Fe3Al2B2 (P2/m) by DFT-r2SCAN => resistivity times mean free path along worst axis 53.4 ×10⁻¹⁶ Ω m²
Mg3GeN (Pm-3m) by DFT-r2SCAN => magnetic moment 0.04 μB per atom
Zr4AuZnC2 (P-6m2) by DFT-r2SCAN => permittivity at 633 nm (ε1) 1.7, permittivity at 633 nm (ε2) 8.0
MgHf2Pt3 (Imma) by DFT-r2SCAN => states at Fermi level with spin-orbit coupling 0.55 per eV per atom, cohesive energy with spin-orbit coupling 5.89 eV/atom
Na4BiH (C2/m) by r2SCAN + spin-orbit coupling => valence spin splitting 0.00 meV, valence spin splitting coefficient α 0.00 eV Å, conduction spin splitting 0.00 meV, conduction spin splitting coefficient α 0.00 eV Å
BeInVF6 (P1) by r2SCAN+U+rVV10 => hole mass (at 20° from the normal to the bc plane) 3.7 m_e, hole mass (at 9° from [01−1]) 10 m_e, hole mass (at 10° from [111]) 13 m_e
Ba2SrTeO6 (Fm-3m) by r2SCAN + spin-orbit coupling => valence split off energy 0.018 eV, valence spin splitting 0.00 meV, valence spin splitting coefficient α 0.00 eV Å, conduction spin splitting 0.00 meV, conduction spin splitting coefficient α 0.00 eV Å
Cu3ReBr2F6 (C2/m) by DFT-r2SCAN => magnetisation 0.11 T, spin polarisation at Fermi level 97 %
FeTaO4 (Cmmm) by DFT-HSE06 => theoretical band gap 3.30 eV
MgPd2Au (P4/mmm) by DFT-r2SCAN => mean Bader charge (Mg) 1.63 e, mean Bader charge (Pd) -0.49 e, mean Bader charge (Au) -0.65 e
Cs4K3NaCl8 (R-3m) by r2SCAN+rVV10 shifted to the HSE06 gap => onset of direct absorption at 1 per μm 6.24 eV, theoretical onset above band gap 0.05 eV, onset of direct absorption at 10 per μm 6.84 eV, direct absorption at 589 nm 0.00 per μm, efficiency of an ideal solar cell 0.5 μm thick by direct absorption 0.0 %
C3H7N3O5 (C2/c) by r2SCAN+rVV10 => electrons per atom (filled shells, C 2p) 1.8, band centre from the valence band top (filled shells, C 2p) -6.39 eV, electrons per atom (filled shells, H 1s) 0.4, band centre from the valence band top (filled shells, H 1s) -6.87 eV, electrons per atom (filled shells, O 2p) 4.8, band centre from the valence band top (filled shells, O 2p) -2.67 eV